We ran LAK with a full core hole on r2SCAN geometries on an O atom (neighbours Zn at 1.93 Å (which has 4 O), Zn at 1.96 Å (4 O), Zn at 1.99 Å (5 O), Zn at 2.10 Å (5 O)) in amorphous Ga-Zn oxide (Ga:Zn = 1:5) (defect-free, quenched sample 3, 1 eV broadening, energy scale calibrated to ZnO's measured peak) (remark: not checked against measurements; a learned potential made the glass) and found that its O K-edge XANES peak height (absolute cross section, peak 1 of 4) is 0.98 Mb, its O K-edge XANES peak height (absolute cross section, 2nd of 4 peaks) is 0.85 Mb, its σ_peak (O K-edge XAS, peak 3 of 4) is 0.66 Mb and its O K-edge NEXAFS peak height (absolute cross section, 4th of 4 peaks) is 0.46 Mb.

We ran DD-PBE0 on HSE06 geometries on a S–F defect pair (S_O–F_i) in monoclinic hafnium(IV) oxide (P21/c) (charge 0, spin 1/2, on the O site with 3 Hf at a mean 2.08 Å, about C1 symmetry, nucleus: O with 4 Hf at 2.16 to 2.31 Å, 2.94 Å from the atom with the most spin) (remark: this charge is never the stable one) and found that its isotropic ¹⁷O HFCC is -9.85 MHz, its uniaxial hyperfine constant b of the oxygen-17 nucleus (A∥ = a + 2b) is -3.07 MHz and its integrated spin magnetization in the atom's Voronoi volume is 0.021 electrons.

We ran r²SCAN on migration of the Ni interstitial in tantalum(III) nitride (P-62m) (remark: not checked against measurements) and found that its migration barrier Em (∥ [001]) is 1.90 eV and its 3D migration barrier is 3.01 eV.

We ran HSE on Nb on Ge's site in Ge4SeS3 (P-1) (an ordered alloy, on the 2i site with 3 S neighbours at a mean 2.44 Å, with the pure elements as reservoirs) (remark: a hybrid suits this metal reservoir poorly; not checked against measurements) and found that its defect formation enthalpy with the Fermi energy at midgap is -0.41 eV, its defect charge state q (EF at midgap) is 0.00 e, its charge-state +2 formation energy (EF at the VB maximum) is -0.95 eV, its charge-state +1 formation energy (EF at the VB maximum) is -0.90 eV, its charge-state 0 formation energy (EF at the VB maximum) is -0.41 eV and its charge-state -1 formation energy (EF at the VB maximum) is 0.93 eV.

We ran HISS on an O vacancy near the interface of a ZrO2 and SiO2 bilayer on Si(001), ZrO2 outermost (2.3 Å inside a-SiO2, from interface 3, the second interface of SiO2 with ZrO2, at a 2-fold Si-coordinated site) (remark: one site in one model; one charge is only metastable; not converged with the cell's size; the same calculation in HSE06 missed its lab check) and found that its thermodynamic charge-state transition energy (+1/0) from the top of the silicon valence band is -0.73 eV.

We ran r2SCAN+rVV10 on the band of the bend of OH bonded to Si (mixed with the Si-O stretch of OH bonded to Si; motion of the slab's own bonds; the higher in wavenumber of 2 such; 2 modes per cell) at the reacting site after the step Y-O-H* + HfCl4 → Y-O-HfCl3* + HCl (earlier: YCp3 binds at O-H and loses Cp as CpH, then H2O replaces the grafted group's Cp with OH, releasing CpH (twice)) on OH-terminated α-cristobalite SiO2(101) with 4.9 single Si-OH groups per nm² (simulation cell of 1.6 nm²) (remark: not checked against measurements; one OH had gained or lost an atom beforehand, which the equation doesn't show; the product may have lower forms) and found that its infrared intensity per cell for polarization perpendicular to the surface is 53 km/mol.

We ran PBE0-D3(BJ)//ωB97X-D3(BJ) on gaseous TeCl(OSiMe3) (name: chloro(trimethylsiloxo)tellurium) (remark: not checked against measurements) and found that its IP_vert is 8.14 eV, its IP_ad is 7.83 eV, its EA (vertical) is 0.51 eV, its adiabatic electron affinity is 2.16 eV and its vertical detachment energy (VDE) of the anion is 3.36 eV.

We ran r2SCAN on HSE06 geometries on a Hf–Li defect pair (HfAl–LiAl) in wurtzite aluminium nitride (P63mc) (charge 0, spin 1/2, about C1 symmetry, nucleus: Li with 4 N at 1.92 to 2.26 Å, part of the defect, 2.26 Å from the atom with the most spin) and found that its contact hyperfine coupling to the lithium-7 nucleus is -6.61 MHz, its lithium-7 axial hyperfine parameter (A∥ − a_iso)/2 is 3.26 MHz, its CQ(⁷Li) is -0.31 MHz and its integrated spin magnetization in the atom's Voronoi volume is 0.029 electrons.

When the reaction Al(N(CH3)2)(Me-amd)* → Al(Me-amd)* + N(CH3)2* on Al/Cu-terminated η2-CuAl(001) (axes b < c < a) (Me-amd: N,N'-dimethylacetamidinate) is calculated with r2SCAN+rVV10//rev-vdW-DF2 (remark: the same calculation in rev-vdW-DF2 missed its lab check; the barrier may be too low, as DFT didn't follow the whole path), the barrier height from the adsorbed reactant to the transition state is 1.58 eV.

When gaseous Pd(NH2)(acac)⁺ (doublet, cation of: (acetylacetonato)(amido)palladium) is calculated with ωB97X-D3(BJ), the E_ZPE is 3.789 eV.

We ran PBEsol on r2SCAN geometries on an In interstitial defect (In_i) in N3 Nb4 (I4/mmm) (remark: not checked against measurements) and found that its In defect formation energy (reference: elemental bulk In) is 7.35 eV.

When the etch step (*C)3Si• + SF4(g) → (*C)3SiF + SF3(g) (the dangling bond taking F from SF4) on 4H-SiC(0001) surface with each topmost Si atom terminated by one H atom (in-plane cell area of 0.98 nm²) is calculated with r2SCAN+rVV10 (remark: a structure isn't fully relaxed; on the hexagonally stacked one of this polytype's two terraces), the slab HOMO energy vs. vacuum after reaction, with any gas-phase product removed is -6.31 eV, the vacuum-aligned lowest unoccupied level of the product slab, free of gaseous products is -3.49 eV and the dipole moment change Δμz per cell (z pointing out of the surface, after minus before the step, any volatile product removed) is -0.10 e Å.

We ran r2SCAN ΔSCF on r2SCAN+rVV10 geometries on a Sn atom (in C4H13N2OSn; bonded to 2 N and O, and to 2 O of the surface) of the adsorbed product of the step O-Sn(NMe2)3* + H2O → O-Sn(NMe2)2(OH)* + HNMe2 (earlier: Sn(NMe2)4 binds at O-H and loses NMe2 as HNMe2) on hydroxylated wz-ZnO(0001) (5.6 μ-OH nm⁻²) (adsorbed at an areal density of 0.92/nm²) (remark: its lab check passed, but had no case like this; the slab has an unscreened polarization field; the slab's own field lowers the top's lines by roughly 0.2 eV against the substrate's; its calibration, in a metal, may not carry over; the product may have lower forms) and found that its Sn 3d5/2 core-level binding energy (CLBE, from the surface's pre-adsorption vacuum level, aligned to one measured peak) is 489.29 eV.

We ran rev-vdW-DF2 on r2SCAN+rVV10 geometries on the reaction Te-O + H2O → Te-OH + H-O of one molecule with one Te-O bond in TeO2 glass (for one representative 2.02 Å Te–O bond, attacked Te coordinated by 4 O, leaving O by 2 Te, Te–O–Te angle 119°) (remark: the same calculation in r2SCAN+rVV10 missed its lab check on reaction energies; a learned potential made the glass; the attacked bond doesn't fully break) and found that its energy of reaction from the separated gas molecule and glass, negative when energetically favored is 0.53 eV.

We ran r2SCAN+rVV10//rev-vdW-DF2 on Ru(acac)2(CO)2 adsorbed on Ru(0001) precovered with 13.2 Al per nm² (1.59 nm² cell, acac: acetylacetonate) (remark: the same calculation in rev-vdW-DF2 missed its lab check on clean surfaces; the surface itself rearranges; the search may have missed a lower arrangement of the layer) and found that its ΔE_ads (negative for stable adsorption) is -4.18 eV.

We ran r2SCAN+rVV10 on the reaction NH3 → NH2* + H* (dissociative adsorption) on bare anatase TiO2(101) (simulation cell of area 1.16 nm²) (remark: so low a frequency is only rough) and found that its lower bound on the imaginary barrier frequency ω‡ is 192 cm-1.